First-principles data

Formula, Symmetry, Method, Result
BiNa4KO5, C2/m, r2SCAN shifted to the HSE06 gap, n_b(589 nm) 1.93; index of refraction at 589 nm along a principal axis tilted 8° from a 1.95; RI at 589 nm (close to the ab-plane normal) 1.98
Ni2Pd2Pt, Immm, DFT (r2SCAN), real relative permittivity (n² − k²) at 633 nm -15; imaginary relative permittivity (2nk) at 633 nm 20
ordered IrGa0.5Al0.5, P4/mmm, DFT (r2SCAN), plasma frequency 4.66 eV; rms band velocity at the Fermi level 7.00 ×10⁵ m/s; product of electrical resistivity ρ and carrier mean free path λ 20.3 ×10⁻¹⁶ Ω m²; minimum plasma frequency 4.37 eV; maximum plasma frequency 4.80 eV; resistivity–mean free path product along the best axis 19.4 ×10⁻¹⁶ Ω m²
ScLiCs2Sb2, Ibam, r2SCAN+rVV10, E(VB) − E(VB−1) 0.62 eV
BiIn4Mg5, P4/mmm, DFT (r2SCAN), real relative permittivity (n² − k²) at 633 nm -21; imaginary relative permittivity (2nk) at 633 nm 16
BeSrNaF5, C2/c, DFT (r2SCAN), "m*_DOS (electrons) 0.58 m0; effective density of states for electrons at T = 300 K 1.1e+19 per cm³; energy separation between the two lowest conduction bands 1.89 eV; m*_DOS,h 35 m0; valence-band effective DOS at 300 K 5.2e+21 per cm³; E(VB) − E(VB−1) 0.00 eV"
Nb2CuSe4S2, C2/m, hybrid DFT (HSE06), largest absolute integrated magnetization in any Cu atomic sphere 0.32 μB; largest absolute integrated magnetization in any Se atomic sphere 0.11 μB
C11H18N4S3, P21, r2SCAN+rVV10, bulk modulus K 11 GPa
HgAgSbSe2, P21/m, r2SCAN+rVV10, CBM effective mass 0.30 m0
SnPt6La2B, R-3m, DFT (r2SCAN), tin 5s occupation number per atom 1.3; centroid of the occupied Sn 5s PDOS (E_F = 0) -8.83 eV; tin 5p occupation number per atom 2.8; centroid of the occupied Sn 5p PDOS (E_F = 0) -3.92 eV; boron 2p occupation number per atom 2.7; centroid of the occupied B 2p PDOS (E_F = 0) -5.61 eV
Rb2KCd2Cl7, I4/mmm, r2SCAN+rVV10, average volume per atom 29.1 Å³/atom
V2RuPt8, C2/m, DFT (r2SCAN), average volume per atom 14.8 Å³/atom
K4Er(P3O9)2Cl·3H2O, P63/m, DFT (r2SCAN), H–O nearest-neighbor distance 0.98 Å; P–O nearest-neighbor distance 1.48 Å; Er–O nearest-neighbor distance 2.35 Å; K–O nearest-neighbor distance 2.76 Å; K–Cl nearest-neighbor distance 3.01 Å
La2SiCl2, R-3m, r2SCAN+rVV10, "m*_DOS (electrons) 1.5 m0; effective density of states for electrons at T = 300 K 4.6e+19 per cm³; energy separation between the two lowest conduction bands 1.66 eV; m_h* 1.9 m0; m*_DOS,h 4.5 m0; valence-band effective DOS at 300 K 2.4e+20 per cm³"
TiCa5N4F2, Amm2, r2SCAN shifted to the HSE06 gap, long-wavelength index of refraction 2.14; ε_∞ 4.58; refractive index at 589 nm 2.24; Δn(λ → ∞) 0.010; 589 nm birefringence 0.017; Abbe number 15
ZnAgScY, F-43m, DFT (r2SCAN), yttrium 4d occupation number per atom 2.5; centroid of the occupied Y 4d PDOS (E_F = 0) -1.91 eV; scandium 3d occupation number per atom 1.8; centroid of the occupied Sc 3d PDOS (E_F = 0) -1.52 eV; silver 4d occupation number per atom 9.7; centroid of the occupied Ag 4d PDOS (E_F = 0) -5.29 eV